When Zr(C9H6NO)(OH)(H2O)4²⁺ (aq) (distorted pentagonal bipyramidal, singlet, ligand bound by 1 phenolic O and 1 ring N; ligand, in any protonation state: 8-hydroxyquinolinate) is calculated with B3LYP-D4/C-PCM with no outer waters, the O–H bond length for the most positively charged H is 0.972 Å, the zero-point vibrational energy is 633.1 kJ mol⁻¹ and the coordination number of Zr is 7.

When [Y(C2H5O7P2)(H2O)6] in aqueous solution (square antiprismatic, singlet, ligand bound by 2 phosphoryl O, protonated at alcohol O and phosphoryl O; ligand, in any protonation state: 1-hydroxyethane-1,1-diphosphonate) is calculated with B3LYP-D4/C-PCM with no outer waters, the O–H bond length for the most positively charged H is 0.970 Å, the zero-point vibrational energy is 635.5 kJ mol⁻¹ and the coordination number of Y is 8.

When [Hf(C6H5O7)(H2O)5]+ in water (square antiprismatic, singlet, ligand bound by 1 alcohol O and 2 carboxyl O, protonated at carboxyl O; ligand, in any protonation state: citrate) is calculated with B3LYP-D4/C-PCM with no outer waters, the O–H bond length for the most positively charged H is 0.972 Å, the zero-point vibrational energy is 639.0 kJ mol⁻¹ and the coordination number of Hf is 8.

When [Pt(NO3)2(H2O)2] in aqueous solution (square planar, singlet, ligand bound by 2 O; ligand, in any protonation state: nitrate) is calculated with B3LYP-D4/C-PCM with no outer waters, the O–H bond length for the most positively charged H is 0.975 Å, the zero-point vibrational energy is 222.7 kJ mol⁻¹ and the coordination number of Pt is 4.

We ran B3LYP-D4/C-PCM with no outer waters on [Co(C2H3O2)(OH)(H2O)4]+ in water (octahedral, singlet, ligand bound by 1 carboxyl O; ligand, in any protonation state: acetate) and found that its O–H bond length for the most positively charged H is 0.974 Å, its zero-point vibrational energy is 441.6 kJ mol⁻¹ and its coordination number of Co is 6.

When [Y(H3SiO4)2(H2O)6]+ in water (dodecahedral, singlet, ligand bound by 2 O, protonated at O ×6; ligand, in any protonation state: silicate) is calculated with B3LYP-D4/C-PCM with no outer waters, the O–H bond length for the most positively charged H is 0.970 Å, the zero-point vibrational energy is 634.0 kJ mol⁻¹ and the coordination number of Y is 8.

We ran B3LYP-D4/C-PCM with no outer waters on Ce(SO4)(H2O)7²⁺ (aq) (tricapped trigonal prismatic, singlet, ligand bound by 2 sulfuryl O; ligand, in any protonation state: sulfate) and found that its O–H bond length for the most positively charged H is 0.972 Å, its zero-point vibrational energy is 494.8 kJ mol⁻¹ and its coordination number of Ce is 9.

When Cr(C3H3O4)(H2O)4²⁺ (aq) (octahedral, quartet, ligand bound by 2 carboxyl O, protonated at carboxyl O; ligand, in any protonation state: malonate) is calculated with B3LYP-D4/C-PCM with no outer waters, the O–H bond length for the most positively charged H is 0.974 Å, the zero-point vibrational energy is 443.6 kJ mol⁻¹ and the coordination number of Cr is 6.

We ran B3LYP-D4/C-PCM with no outer waters on Zr(C5H7O2)2(H2O)4²⁺ (aq) (square antiprismatic, singlet, ligand bound by 4 carbonyl O; ligand, in any protonation state: acetylacetonate) and found that its O–H bond length for the most positively charged H is 0.972 Å, its zero-point vibrational energy is 847.7 kJ mol⁻¹ and its coordination number of Zr is 8.

When [Ga(NH2OH)3(H2O)3]³⁺(aq) (octahedral, singlet, ligand bound by 3 O on N, protonated at amine N ×3; ligand, in any protonation state: hydroxylamine) is calculated with B3LYP-D4/C-PCM with no outer waters, the O–H bond length for the most positively charged H is 0.973 Å, the zero-point vibrational energy is 551.1 kJ mol⁻¹ and the coordination number of Ga is 6.

We ran B3LYP-D4/C-PCM with no outer waters on [Ce(C2O4)(H2O)7]+ in water (capped square antiprismatic, doublet, ligand bound by 2 carboxyl O; ligand, in any protonation state: oxalate) and found that its O–H bond length for the most positively charged H is 0.971 Å, its zero-point vibrational energy is 500.9 kJ mol⁻¹ and its coordination number of Ce is 9.

We ran B3LYP-D4/C-PCM with no outer waters on [Ga(C4H13N3)(H2O)3]³⁺(aq) (octahedral, singlet, ligand bound by 3 amine N; ligand, in any protonation state: diethylenetriamine) and found that its O–H bond length for the most positively charged H is 0.974 Å, its zero-point vibrational energy is 706.3 kJ mol⁻¹ and its coordination number of Ga is 6.

We ran B3LYP-D4/C-PCM with no outer waters on [TeOF3(OH)]²⁻ dissolved in water (square pyramid, multiplicity 1) and found that its O–H bond length for the most positively charged H is 0.973 Å, its zero-point vibrational energy is 48.7 kJ mol⁻¹ and its coordination number of Te is 5.

When [As(C4H2O6)(OH)3]²⁻ dissolved in water (octahedral, singlet, ligand bound by 2 alcohol O and 1 carboxyl O; ligand, in any protonation state: L-tartrate) is calculated with B3LYP-D4/C-PCM with no outer waters, the O–H bond length for the most positively charged H is 0.971 Å, the zero-point vibrational energy is 293.1 kJ mol⁻¹ and the coordination number of As is 6.

We ran B3LYP-D4/C-PCM with no outer waters on [V(C2H6O7P2)(H2O)4]+ in water (octahedral, triplet, ligand bound by 2 phosphoryl O, protonated at alcohol O and phosphoryl O ×2; ligand, in any protonation state: 1-hydroxyethane-1,1-diphosphonate) and found that its O–H bond length for the most positively charged H is 0.972 Å, its zero-point vibrational energy is 548.4 kJ mol⁻¹ and its coordination number of V is 6.